Computed values

formula & system & functional & remark & E(+1/0) − E_V, with E_V of amorphous Al2O3 [eV] & (+1/0) charge transition level below the CBM of amorphous Al2O3 [eV] & E(+1/0) − E_V, with E_V of amorphous SiO2 [eV] & (+1/0) charge transition level below the CBM of amorphous SiO2 [eV] & E(0/-1) − E_V, with E_V of amorphous Al2O3 [eV] & (0/-1) charge transition level below the CBM of amorphous Al2O3 [eV] \\
\hline
interstitial O near the interface of amorphous Al2O3 on amorphous SiO2 & 2.0 Å into the amorphous Al2O3 from interface 1, bonded to 3 Al at charge +2, bonded to 4 Al at charge -2 & DFT-HSE06 & one site in one model; a metastable level; includes a wider rearrangement of the stack; the defect moves or rebonds away from this site; not converged with the cell's size; this method missed its lab check & 1.24 & 4.20 & 1.76 & 5.71 & 1.72 & 3.72 \\